GaAlBiSb [P3m1] (3/3 SL) was studied in DFT (PBEsol), where its ρ_calc equals 5.846 g cm⁻³, its average nearest-neighbor distance ⟨dNN⟩ equals 2.693 Å, its unit-cell parameter a equals 4.396 Å, its c lattice constant equals 21.77 Å, its mean separation ⟨d⟩ between bismuth and its 4 closest neighbors equals 2.723 Å and its mean separation ⟨d⟩ between antimony and its 4 closest neighbors equals 2.681 Å.

Cd2ZnSeSTe [Pmn21] (2/2 SL) was studied in DFT (PBE), where its ρ_calc equals 5.159 g cm⁻³, its average nearest-neighbor distance ⟨dNN⟩ equals 2.572 Å, its unit-cell parameter a equals 4.287 Å, its unit-cell edge length b equals 8.697 Å, its c lattice constant equals 18.26 Å and its mean separation ⟨d⟩ between sulfur and its 4 closest neighbors equals 2.557 Å.

In2Al2PNSb2 [P3m1] (2/2 SL) was studied in DFT (PBEsol), where its ρ_calc equals 4.864 g cm⁻³, its average nearest-neighbor distance ⟨dNN⟩ equals 2.327 Å, its unit-cell parameter a equals 4.090 Å, its c lattice constant equals 26.96 Å, its average nearest-neighbor distance for nitrogen atoms equals 1.860 Å and its average nearest-neighbor distance for phosphorus atoms equals 2.364 Å.

HfTiMo2CN3 [P3m1] (2/2 SL) was studied in DFT (PBE), where its ρ_calc equals 9.192 g cm⁻³, its average nearest-neighbor distance ⟨dNN⟩ equals 2.195 Å, its unit-cell parameter a equals 2.946 Å, its c lattice constant equals 22.70 Å, its mean separation ⟨d⟩ between titanium and its 6 closest neighbors equals 2.183 Å and its mean separation ⟨d⟩ between hafnium and its 6 closest neighbors equals 2.281 Å.

Within DFT (PBEsol), ScGaInN3 [Pc] (2/2 SL) is found to have a ρ_calc of 5.511 g cm⁻³, an average nearest-neighbor distance ⟨dNN⟩ of 2.014 Å, a unit-cell parameter a of 8.222 Å, a unit-cell edge length b of 6.818 Å, a c lattice constant of 5.837 Å and an interaxial angle β in the conventional cell of 90.33 degrees.

Within DFT (PBE), CuPt [P4/mmm] (1 + 1 superlattice) is found to have a ρ_calc of 15.46 g cm⁻³, an average nearest-neighbor distance ⟨dNN⟩ of 2.671 Å, a unit-cell parameter a of 2.761 Å, a c lattice constant of 3.645 Å, a mean separation ⟨d⟩ between platinum and its 12 closest neighbors of 2.701 Å and a mean separation ⟨d⟩ between copper and its 12 closest neighbors of 2.701 Å. In experiments on CuPt (hongshiite, R-3m), the density is 15.75 g/cm³.

Within DFT (PBE), NiPd [P4/mmm] (3/3 SL) is found to have a ρ_calc of 10.40 g cm⁻³, an average nearest-neighbor distance ⟨dNN⟩ of 2.553 Å, a unit-cell parameter a of 2.700 Å, a c lattice constant of 10.85 Å, a mean separation ⟨d⟩ between palladium and its 12 closest neighbors of 2.738 Å and a mean separation ⟨d⟩ between nickel and its 12 closest neighbors of 2.574 Å.

Within r2SCAN meta-GGA, CuAu-ordered Ga2PAs [P-4m2] is found to have a ρ_calc of 4.747 g cm⁻³, an average nearest-neighbor distance ⟨dNN⟩ of 2.393 Å, a unit-cell parameter a of 3.931 Å, a c lattice constant of 5.553 Å and a mean separation ⟨d⟩ between gallium and its 4 closest neighbors of 2.407 Å.

HfZrV2Si2Ge2 [Pmm2] (1/1 SL) was studied in DFT (PBEsol), where its ρ_calc equals 7.500 g cm⁻³, its average nearest-neighbor distance ⟨dNN⟩ equals 2.627 Å, its unit-cell parameter a equals 3.970 Å, its unit-cell edge length b equals 6.773 Å, its c lattice constant equals 4.718 Å and its mean separation ⟨d⟩ between zirconium and its 10 closest neighbors equals 2.818 Å.

FeNiB2 [Pmn21] was studied in DFT (PBE), where its ρ_calc equals 7.140 g cm⁻³, its average nearest-neighbor distance ⟨dNN⟩ equals 1.967 Å, its unit-cell parameter a equals 3.073 Å, its unit-cell edge length b equals 5.201 Å, its c lattice constant equals 3.963 Å and its mean separation ⟨d⟩ between nickel and its 7 closest neighbors equals 2.167 Å.

WNbMo2 [Fm-3m] was studied in DFT (PBE), where its ρ_calc equals 11.90 g cm⁻³, its average nearest-neighbor distance ⟨dNN⟩ equals 2.769 Å, its unit-cell parameter a equals 6.395 Å and its mean separation ⟨d⟩ between tungsten and its 8 closest neighbors equals 2.769 Å.

Zn4SSeTe2 [P4mm] was studied in DFT (PBE), where its ρ_calc equals 5.795 g cm⁻³, its average nearest-neighbor distance ⟨dNN⟩ equals 2.583 Å, its unit-cell parameter a equals 3.835 Å, its c lattice constant equals 12.23 Å and its average nearest-neighbor distance for zinc atoms equals 2.539 Å.

Within DFT (PBEsol), Ti6AlInC2 [P4/mmm] (1/1 SL) is found to have a ρ_calc of 5.186 g cm⁻³, an average nearest-neighbor distance ⟨dNN⟩ of 2.256 Å, a unit-cell parameter a of 5.899 Å, a c lattice constant of 4.169 Å, a mean separation ⟨d⟩ between aluminum and its 12 closest neighbors of 2.934 Å and a mean separation ⟨d⟩ between indium and its 12 closest neighbors of 2.964 Å.

ZrSnSe4 [C2/m] was studied in r2SCAN+D3(BJ), where its ρ_calc equals 5.569 g cm⁻³, its average nearest-neighbor distance ⟨dNN⟩ equals 2.691 Å, its unit-cell parameter a equals 13.91 Å, its unit-cell edge length b equals 3.795 Å, its c lattice constant equals 6.683 Å and its interaxial angle β in the conventional cell equals 117.3 degrees.

HfZrS4 [P-3m1] (3 + 3 superlattice) was studied in PBE+D3(BJ), where its ρ_calc equals 5.085 g cm⁻³, its average nearest-neighbor distance ⟨dNN⟩ equals 2.546 Å, its unit-cell parameter a equals 3.617 Å, its c lattice constant equals 34.40 Å, its mean separation ⟨d⟩ between zirconium and its 6 closest neighbors equals 2.553 Å and its mean separation ⟨d⟩ between hafnium and its 6 closest neighbors equals 2.540 Å.

Within rVV10, InAuB2C2 [P-3m1] is found to have a ρ_calc of 7.648 g cm⁻³, an average nearest-neighbor distance ⟨dNN⟩ of 2.007 Å, a unit-cell parameter a of 2.794 Å, a c lattice constant of 11.48 Å and a mean separation ⟨d⟩ between indium and its 12 closest neighbors of 2.969 Å.